According to r2SCAN, Ruddlesden-Popper Cs2CdCl4 has a density of 3.62 g/cm^3 and an energy relative to competing phases of -9 meV per atom.
According to r2SCAN, Pd3As (I-4, no. 82) has an atomic volume of 15.3 Å^3/atom.